We ran PBEsol+SOC on monoclinic Bi2AsS2 (C2/m) (remark: doubtful: it includes the strain energy of another functional's geometry) and found that its ΔH_f is -0.17 eV per atom.
Experimentally, PbBi2Te4 (R-3m) has a formation enthalpy of -150 kJ/mol, or -0.222 eV/atom. When rucklidgeite (PbBi2Te4) is calculated with LAK (remark: doubtful: it includes the strain energy of another functional's geometry), the ΔH_f is -0.22 eV per atom.
When tetragonal HfInSe (P4/nmm) is calculated with HSE06, the ΔH_f is -0.72 eV per atom.
When Pb7HgTe8 (Pmmm) is calculated with r²SCAN, the ΔH_f is -0.43 eV per atom.